First-principles data

a-La₀.₉Al₀.₁O₁.₅–4H-SiC interface
functional: r²SCAN with hybrid band edges
remark: a learned potential made the glass
VBO (barrier for holes): 1.78 eV

Pmn2₁ Ag₃PS₄(110) on top of P6₃mc GaN(101̄0)
functional: r²SCAN+rVV10 with HSE06 band edges
VBM of Ag₃PS₄ relative to GaN: 0.675 eV
CBM of Ag₃PS₄ relative to GaN: -0.228 eV

R-3m RbTbSe2(0001) on I-42d CuInSe2(110)
functional: r²SCAN+rVV10
interface separation energy: 0.323 J m-2
minimum distance across the interface d_min: 3.34 angstrom
interfacial dipole energy: -3.00 eV

R3̄ MgTiO₃(0001) on top of P6₃/mmc BN(0001)
functional: r²SCAN+rVV10 with HSE06 band edges
VBM of MgTiO₃ relative to BN: 0.494 eV
CBM of MgTiO₃ relative to BN: 0.243 eV

Fd3̄m ZnGa₂O₄(110) on top of Fd3̄m MgAl₂O₄(110)
functional: r²SCAN+rVV10 with HSE06 band edges
VBM of ZnGa₂O₄ relative to MgAl₂O₄: 0.261 eV
CBM of ZnGa₂O₄ relative to MgAl₂O₄: -2.59 eV

Fm3̄m NbN(100) on top of I4̄2m Zr₃GeO₈(001)
functional: r²SCAN+rVV10
minimum distance across the interface d_min: 1.93 angstrom
interfacial dipole energy: -1.70 eV

P4/nmm Bi₂OS₂(001) on top of Pm3̄m KMgH₃(100)
functional: r²SCAN+rVV10 with HSE06 band edges
VBM of Bi₂OS₂ relative to KMgH₃: 0.0177 eV
CBM of Bi₂OS₂ relative to KMgH₃: -2.66 eV

Fm3̄m BaF₂(111) on top of Fm3̄m Cs₂PtCl₆(111)
functional: r²SCAN+rVV10
interface separation energy: 0.267 J m-2
minimum distance across the interface d_min: 2.82 angstrom
interfacial dipole energy: 0.604 eV